DFT results

4H-carborundum (space group P6$_3$mc, No. 186), scandium incorporated on the silicon sublattice complexed with a carbon self-interstitial, in its lowest form at each charge | HSE06 (remark: not checked against measurements) | transition level above the valence band top at a hydrostatic volume change of -1.5% (+1/0): 1.600 eV | transition level above the valence band top at a hydrostatic volume change of +1.5% (+1/0): 1.592 eV | transition level above the valence band top at -2% biaxial strain in the (001) plane (+1/0): 1.509 eV | transition level above the valence band top at +2% biaxial strain in the (001) plane (+1/0): 1.565 eV | transition level above the valence band top at -1% strain under uniaxial stress along [100] in the most favourable orientation (+1/0): 1.499 eV | transition level above the valence band top at +1% strain under uniaxial stress along [100] in the most favourable orientation (+1/0): 1.561 eV
amorphous SiO$_2$ surface model (OH coverage = 4.1 nm⁻²), band of the Si-O stretch of OH bonded to Hf and Si (one mode per cell) at the reacting site before the step (O)2HfCl2* + H2O → (O)2HfCl(OH)* + HCl (earlier: HfCl4 binds at O-H and loses Cl as HCl, then the grafted group loses Cl as HCl to another O-H), 1.5 nm² cell | r2SCAN+rVV10 (remark: such values missed their lab check in r2SCAN+rVV10; one small patch, and a learned potential made the glass) | harmonic wavenumber: 811 cm-1
clean Ru(0001), one impact of a neutral 5 eV Cl atom, incident along the normal, aimed at a point 0.1 Å from the highest Ru atom, on a line that passes 0.10 Å from Ru at the top and 1.48 Å from Ru 2.0 Å below the top, slab at 0 K | r2SCAN+rVV10 on r2SCAN geometries (remark: not checked against measurements; one trajectory, not a mean) | lasting energy change (of the relaxed slab holding the Cl and whatever left it, at rest, over the untouched slab and the free projectile): -4.09 eV
bare Co(0001), adsorbed product of the step GaMe3 → GaMe2* + Me*, coverage 1.19 per nm² | r2SCAN on r2SCAN+rVV10 geometries (remark: the product may have lower forms) | work function with the adsorbate: 4.15 eV